Calculated properties

Within r2SCAN+U, MgZnMnSiO₆ in Cmce is found to have a site moments (Mn) of 2.51 μB.